Computed values

- ordered InAl0.5Ga0.5BN3 in P1: PET-OMat-S (machine-learned potential) formation energy -0.54 eV per atom